Simulation summary

Compound; Method; Remark; Result
Sc3InN(100) contact to Cu2CdSnTe4(001); r2SCAN+rVV10 with HSE06 band edges; this method failed a lab check: a barrier's change between two metals on one substrate; "n-type Schottky barrier height 0.478 eV; p-type Schottky barrier height 0.0343 eV"
RaF2(111)/Si(111) heterojunction; r2SCAN+rVV10 with HSE06 band edges; -; "VBO (film relative to the substrate) -2.94 eV; CBO (film relative to the substrate) 3.75 eV"
BaPdS2(010)/GaSe(0001) (P63/mmc) heterojunction, coincidence cell 2; r2SCAN+rVV10 with HSE06 band edges; -; "VBO (film relative to the substrate) 0.894 eV; CBO (film relative to the substrate) 0.303 eV"
GeSb2Te4(0001)/trigonal La2O3(01-11) junction; r2SCAN+rVV10; -; "work of separation 0.370 J/m2; minimum atom–atom distance between film and substrate 3.13 Å; interfacial dipole shift 0.249 eV"